{"compound": "Nb2VWAl2", "space_group": "#12", "method": "r2SCAN", "atomic volume [Å3/atom]": 16.0}
{"compound": "Cu2Al3", "space_group": "#164", "method": "PET-OMAD-S (machine-learned potential)", "atomic volume [Å3/atom]": 14.5}